H-transfer step from adsorbed CH₃C(O)₂CHC(CH₃)O to the Mo(110) surface, CH₃C(O)₂CHC(CH₃)O* → CH₃C(O)₂CHC(CH₂)O* + H* by r2SCAN+rVV10//rev-vdW-DF2 (remark: the same calculation in rev-vdW-DF2 missed its lab check) => activation barrier from the adsorbed reactant 0.43 eV
RuO₄(ads) → RuO₃(ads) + O(ads) on Ru(0001) at an O precoverage of 9.8 nm⁻², A = 1.02 nm² by optB88-vdW//rev-vdW-DF2 (remark: the same calculation in rev-vdW-DF2 missed its lab check on clean surfaces' barriers; the saddle has no imaginary mode on a rigid slab; the layer rearranges into a higher form than its reference, and a lower one may exist) => activation barrier from the adsorbed reactant 0.19 eV, reverse activation barrier from the separately adsorbed products 1.14 eV, energy of the transition state relative to the gas-phase reactant -2.14 eV